r2SCAN meta-GGA predicts that GaCoF6 (R-3) has a ΔE$_f$ of -2.5 eV atom⁻¹.

PET-OMAD-S (machine-learned potential) gives CsLiSe (P$\bar{6}$m2) a ΔE$_f$ of -1.1 eV atom⁻¹.